Computed values

Task: estimate the rev-vdW-DF2 result for the surface reaction CH3C(O)2CHC(CH3)O(ads) + O(ads) → CH3C(O)2CHC(CH2)O(ads) + OH(ads) on Ru(10-15).
Answer: length of the breaking C-H bond in the transition state 1.49 angstrom, H-O bond length in the transition state (forming bond) 1.16 angstrom, ν_imag of the transition state (magnitude, slab frozen) 1089 cm^-1, q_Bader(ads) at the TS -2.19 e and E_ZPE(TS) − E_ZPE(IS) -0.13 eV